Computed values

With HSE06 + SOC, we obtain for holes in In7GaO12 [C2/c] (remark: The holes are so heavy that they may hop rather than move in bands, which the calculation assumes) a thermopower S with 1e+18 carriers/cm³ at 300 K of 769 μV/K, a thermopower S with 1e+19 carriers/cm³ at 300 K of 571 μV/K, a thermopower S with 1e+20 carriers/cm³ at 300 K of 374 μV/K and a thermopower S with 1e+21 carriers/cm³ at 300 K of 184 μV/K.
Calculations on holes in the valence band of orthorhombic calcium scandate [No. 63] with r2SCAN + SOC yield a thermopower S with 1e+18 carriers/cm³ at 300 K of 644 μV/K, a thermopower S with 1e+19 carriers/cm³ at 300 K of 446 μV/K, a thermopower S with 1e+20 carriers/cm³ at 300 K of 251 μV/K and a thermopower S with 1e+21 carriers/cm³ at 300 K of 84 μV/K.
Calculations on holes in YGaF6 [Fm-3m] with r2SCAN + SOC yield a thermopower S with 1e+18 carriers/cm³ at 300 K of 826 μV/K, a thermopower S with 1e+19 carriers/cm³ at 300 K of 628 μV/K, a thermopower S with 1e+20 carriers/cm³ at 300 K of 430 μV/K and a thermopower S with 1e+21 carriers/cm³ at 300 K of 232 μV/K.
Calculations on conduction-band electrons in tetragonal Rb2KScF6 with HSE06 + SOC yield a thermopower S with 1e+18 carriers/cm³ at 300 K of -412 μV/K, a thermopower S with 1e+19 carriers/cm³ at 300 K of -225 μV/K and a thermopower S with 1e+20 carriers/cm³ at 300 K of -61 μV/K.
With r2SCAN + SOC, we obtain for conduction-band electrons in rhombohedral MgIn2Se2S2 [No. 166] a thermopower S with 1e+18 carriers/cm³ at 300 K of -272 μV/K, a thermopower S with 1e+19 carriers/cm³ at 300 K of -106 μV/K and a thermopower S with 1e+20 carriers/cm³ at 300 K of -29 μV/K.
Calculations on holes in the valence band of tetragonal lanthanum oxybromide [No. 129] with r2SCAN + SOC yield a thermopower S with 1e+18 carriers/cm³ at 300 K of 573 μV/K, a thermopower S with 1e+19 carriers/cm³ at 300 K of 380 μV/K, a thermopower S with 1e+20 carriers/cm³ at 300 K of 216 μV/K and a thermopower S with 1e+21 carriers/cm³ at 300 K of 96 μV/K.
Calculations on conduction-band electrons in monoclinic barium bismuth aluminum sulfide BaBiAlS4 [No. 11] with r2SCAN + SOC yield a thermopower S with 1e+18 carriers/cm³ at 300 K of -674 μV/K, a thermopower S with 1e+19 carriers/cm³ at 300 K of -476 μV/K, a thermopower S with 1e+20 carriers/cm³ at 300 K of -284 μV/K and a thermopower S with 1e+21 carriers/cm³ at 300 K of -104 μV/K.
Calculations on holes in the valence band of orthorhombic strontium zirconium titanium oxide Sr4ZrTi3O12 [No. 47] with r2SCAN + SOC yield a thermopower S with 1e+18 carriers/cm³ at 300 K of 706 μV/K, a thermopower S with 1e+19 carriers/cm³ at 300 K of 509 μV/K, a thermopower S with 1e+20 carriers/cm³ at 300 K of 315 μV/K and a thermopower S with 1e+21 carriers/cm³ at 300 K of 144 μV/K.
With HSE06 + SOC, we obtain for holes in the valence band of orthorhombic KGeON [No. 29] a thermopower S with 1e+18 carriers/cm³ at 300 K of 644 μV/K, a thermopower S with 1e+19 carriers/cm³ at 300 K of 446 μV/K, a thermopower S with 1e+20 carriers/cm³ at 300 K of 253 μV/K and a thermopower S with 1e+21 carriers/cm³ at 300 K of 99 μV/K.
Calculations on holes in the valence band of monoclinic TlHP2O7 [No. 14] with r2SCAN + SOC (remark: The holes are so heavy that they may hop rather than move in bands, which the calculation assumes) yield a thermopower S with 1e+18 carriers/cm³ at 300 K of 771 μV/K, a thermopower S with 1e+19 carriers/cm³ at 300 K of 573 μV/K, a thermopower S with 1e+20 carriers/cm³ at 300 K of 374 μV/K and a thermopower S with 1e+21 carriers/cm³ at 300 K of 172 μV/K.
Calculations on holes in the valence band of trigonal magnesium indium gallium fluoride MgInGaF6 [No. 149] with r2SCAN + SOC yield a thermopower S with 1e+18 carriers/cm³ at 300 K of 616 μV/K, a thermopower S with 1e+19 carriers/cm³ at 300 K of 418 μV/K, a thermopower S with 1e+20 carriers/cm³ at 300 K of 228 μV/K and a thermopower S with 1e+21 carriers/cm³ at 300 K of 84 μV/K.
With r2SCAN + SOC, we obtain for conduction-band electrons in monoclinic CaHAsO4·2H2O [No. 9] a thermopower S with 1e+18 carriers/cm³ at 300 K of -412 μV/K, a thermopower S with 1e+19 carriers/cm³ at 300 K of -220 μV/K and a thermopower S with 1e+20 carriers/cm³ at 300 K of -73 μV/K.
With HSE06 + SOC, we obtain for holes in the valence band of trigonal lanthanum palladium gallium oxide La3PdGa5O14 [No. 150] (remark: The holes are so heavy that they may hop rather than move in bands, which the calculation assumes) a thermopower S with 1e+18 carriers/cm³ at 300 K of 726 μV/K, a thermopower S with 1e+19 carriers/cm³ at 300 K of 527 μV/K, a thermopower S with 1e+20 carriers/cm³ at 300 K of 331 μV/K and a thermopower S with 1e+21 carriers/cm³ at 300 K of 151 μV/K.
Calculations on holes in the valence band of rhombohedral cesium lutetium sulfide CsLuS2 [No. 166] with HSE06 + SOC yield a thermopower S with 1e+18 carriers/cm³ at 300 K of 503 μV/K, a thermopower S with 1e+19 carriers/cm³ at 300 K of 310 μV/K, a thermopower S with 1e+20 carriers/cm³ at 300 K of 150 μV/K and a thermopower S with 1e+21 carriers/cm³ at 300 K of 53 μV/K.
With r2SCAN + SOC, we obtain for electrons in Ba2GeTe2Se2 [P21/m] (remark: The undoped crystal's own electrons and holes change the coefficient by 10 μV/K or more up to 10¹⁸ per cm³ at 900 K, and the second set's often at heavier doping and lower temperature too. Those values hang on the gap, and on giving electrons and holes the same relaxation time. r2SCAN usually makes a gap too narrow. HSE06 gives these bands a gap of 1.42 eV) a thermopower S with 1e+18 carriers/cm³ at 300 K of -532 μV/K, a thermopower S with 1e+19 carriers/cm³ at 300 K of -334 μV/K, a thermopower S with 1e+20 carriers/cm³ at 300 K of -140 μV/K and a thermopower S with 1e+21 carriers/cm³ at 300 K of -26 μV/K.
Calculations on holes in the valence band of orthorhombic magnesium mercury sulfide MgHg2S3 [No. 44] with HSE06 + SOC yield a thermopower S with 1e+18 carriers/cm³ at 300 K of 514 μV/K, a thermopower S with 1e+19 carriers/cm³ at 300 K of 318 μV/K, a thermopower S with 1e+20 carriers/cm³ at 300 K of 153 μV/K and a thermopower S with 1e+21 carriers/cm³ at 300 K of 62 μV/K.
With r2SCAN + SOC, we obtain for conduction-band electrons in B-vanadium pentoxide [No. 15] a thermopower S with 1e+18 carriers/cm³ at 300 K of -646 μV/K, a thermopower S with 1e+19 carriers/cm³ at 300 K of -448 μV/K, a thermopower S with 1e+20 carriers/cm³ at 300 K of -252 μV/K and a thermopower S with 1e+21 carriers/cm³ at 300 K of -77 μV/K.
Calculations on holes in the valence band of rhombohedral BiAlO3 with r2SCAN + SOC yield a thermopower S with 1e+18 carriers/cm³ at 300 K of 756 μV/K, a thermopower S with 1e+19 carriers/cm³ at 300 K of 558 μV/K, a thermopower S with 1e+20 carriers/cm³ at 300 K of 362 μV/K and a thermopower S with 1e+21 carriers/cm³ at 300 K of 182 μV/K.
With HSE06 + SOC, we obtain for conduction-band electrons in triclinic C14H26CdN2O12 [No. 2] (remark: The electrons are so heavy that they may hop rather than move in bands, which the calculation assumes) a thermopower S with 1e+18 carriers/cm³ at 300 K of -697 μV/K, a thermopower S with 1e+19 carriers/cm³ at 300 K of -498 μV/K, a thermopower S with 1e+20 carriers/cm³ at 300 K of -299 μV/K and a thermopower S with 1e+21 carriers/cm³ at 300 K of -92 μV/K.
Calculations on holes in the valence band of monoclinic rubidium gold bromide RbAuBr3 [No. 12] with r2SCAN + SOC (remark: The undoped crystal's own electrons and holes change the coefficient by 10 μV/K or more up to 10¹⁹ per cm³ at 600 K and up to 10²⁰ at 900 K, and the second set's often at heavier doping and lower temperature too. Those values, of which some even have their sign reversed, hang on the gap, and on giving electrons and holes the same relaxation time. r2SCAN usually makes a gap too narrow. HSE06 gives these bands a gap of 0.76 eV) yield a thermopower S with 1e+18 carriers/cm³ at 300 K of 483 μV/K, a thermopower S with 1e+19 carriers/cm³ at 300 K of 293 μV/K, a thermopower S with 1e+20 carriers/cm³ at 300 K of 138 μV/K and a thermopower S with 1e+21 carriers/cm³ at 300 K of 35 μV/K.
With r2SCAN + SOC, we obtain for holes in the valence band of trigonal SbB2O4F [No. 145] a thermopower S with 1e+18 carriers/cm³ at 300 K of 668 μV/K, a thermopower S with 1e+19 carriers/cm³ at 300 K of 470 μV/K, a thermopower S with 1e+20 carriers/cm³ at 300 K of 274 μV/K and a thermopower S with 1e+21 carriers/cm³ at 300 K of 102 μV/K.
With r2SCAN + SOC, we obtain for electrons in SrGaAs [Pnma] (remark: The undoped crystal's own electrons and holes change the coefficient by 10 μV/K or more up to 10²⁰ per cm³ at 300 K, up to 10²⁰ at 600 K and up to 10²⁰ at 900 K, and the second set's often at heavier doping and lower temperature too. Those values, of which some even have their sign reversed, hang on the overlap, and on giving electrons and holes the same relaxation time. r2SCAN can close a real gap. HSE06 gives these bands no gap) a thermopower S with 1e+18 carriers/cm³ at 300 K of 36 μV/K, a thermopower S with 1e+19 carriers/cm³ at 300 K of 33 μV/K, a thermopower S with 1e+20 carriers/cm³ at 300 K of -42 μV/K and a thermopower S with 1e+21 carriers/cm³ at 300 K of -35 μV/K.
Calculations on conduction-band electrons in tetragonal silver copper indium telluride Ag3CuIn4Te8 [No. 81] with HSE06 + SOC yield a thermopower S with 1e+18 carriers/cm³ at 300 K of -181 μV/K and a thermopower S with 1e+19 carriers/cm³ at 300 K of -60 μV/K.
Calculations on conduction-band electrons in trigonal Sr2(CN2)F2 [No. 164] with HSE06 + SOC yield a thermopower S with 1e+18 carriers/cm³ at 300 K of -434 μV/K, a thermopower S with 1e+19 carriers/cm³ at 300 K of -241 μV/K, a thermopower S with 1e+20 carriers/cm³ at 300 K of -85 μV/K and a thermopower S with 1e+21 carriers/cm³ at 300 K of -19 μV/K.
With r2SCAN + SOC, we obtain for holes in the valence band of hexagonal rubidium zinc beryllium fluoride RbZnBe3F9 [No. 188] (remark: The holes are so heavy that they may hop rather than move in bands, which the calculation assumes) a thermopower S with 1e+18 carriers/cm³ at 300 K of 825 μV/K, a thermopower S with 1e+19 carriers/cm³ at 300 K of 626 μV/K, a thermopower S with 1e+20 carriers/cm³ at 300 K of 428 μV/K and a thermopower S with 1e+21 carriers/cm³ at 300 K of 225 μV/K.
Calculations on holes in Tl3VSe4 [I-43m] with HSE06 + SOC yield a thermopower S with 1e+18 carriers/cm³ at 300 K of 721 μV/K, a thermopower S with 1e+19 carriers/cm³ at 300 K of 522 μV/K, a thermopower S with 1e+20 carriers/cm³ at 300 K of 325 μV/K and a thermopower S with 1e+21 carriers/cm³ at 300 K of 134 μV/K.
Calculations on conduction-band electrons in trigonal lithium hexathiohypodiphosphate [No. 164] with HSE06 + SOC yield a thermopower S with 1e+18 carriers/cm³ at 300 K of -551 μV/K, a thermopower S with 1e+19 carriers/cm³ at 300 K of -354 μV/K, a thermopower S with 1e+20 carriers/cm³ at 300 K of -173 μV/K and a thermopower S with 1e+21 carriers/cm³ at 300 K of -57 μV/K.
Calculations on holes in the valence band of monoclinic In(NH3)(NH2)F2 [No. 14] with HSE06 + SOC yield a thermopower S with 1e+18 carriers/cm³ at 300 K of 664 μV/K, a thermopower S with 1e+19 carriers/cm³ at 300 K of 466 μV/K, a thermopower S with 1e+20 carriers/cm³ at 300 K of 270 μV/K and a thermopower S with 1e+21 carriers/cm³ at 300 K of 88 μV/K.
With HSE06 + SOC, we obtain for conduction-band electrons in tetragonal calcium zinc oxide Ca4ZnO5 [No. 79] a thermopower S with 1e+18 carriers/cm³ at 300 K of -381 μV/K, a thermopower S with 1e+19 carriers/cm³ at 300 K of -193 μV/K and a thermopower S with 1e+20 carriers/cm³ at 300 K of -59 μV/K.
Calculations on holes in the valence band of orthorhombic barium calcium germanide BaCaGe [No. 62] with r2SCAN + SOC (remark: The undoped crystal's own electrons and holes change the coefficient by 10 μV/K or more up to 10¹⁹ per cm³ at 600 K and up to 10²⁰ at 900 K, and the second set's often at heavier doping and lower temperature too. Those values, of which some even have their sign reversed, hang on the gap, and on giving electrons and holes the same relaxation time. r2SCAN usually makes a gap too narrow. HSE06 gives these bands a gap of 0.68 eV) yield a thermopower S with 1e+18 carriers/cm³ at 300 K of 547 μV/K, a thermopower S with 1e+19 carriers/cm³ at 300 K of 351 μV/K, a thermopower S with 1e+20 carriers/cm³ at 300 K of 167 μV/K and a thermopower S with 1e+21 carriers/cm³ at 300 K of 53 μV/K.
Calculations on holes in the valence band of orthorhombic Ge2TeSe [No. 26] with r2SCAN + SOC (remark: The undoped crystal's own electrons and holes change the coefficient by 10 μV/K or more up to 10¹⁹ per cm³ at 600 K and up to 10²⁰ at 900 K, and the second set's often at heavier doping and lower temperature too. Those values hang on the gap, and on giving electrons and holes the same relaxation time. r2SCAN usually makes a gap too narrow. HSE06 gives these bands a gap of 0.36 eV) yield a thermopower S with 1e+18 carriers/cm³ at 300 K of 476 μV/K, a thermopower S with 1e+19 carriers/cm³ at 300 K of 297 μV/K, a thermopower S with 1e+20 carriers/cm³ at 300 K of 143 μV/K and a thermopower S with 1e+21 carriers/cm³ at 300 K of 45 μV/K.
Calculations on holes in the valence band of monoclinic Ag4CdGe2S7 [No. 9] with HSE06 + SOC yield a thermopower S with 1e+18 carriers/cm³ at 300 K of 598 μV/K, a thermopower S with 1e+19 carriers/cm³ at 300 K of 400 μV/K, a thermopower S with 1e+20 carriers/cm³ at 300 K of 209 μV/K and a thermopower S with 1e+21 carriers/cm³ at 300 K of 59 μV/K.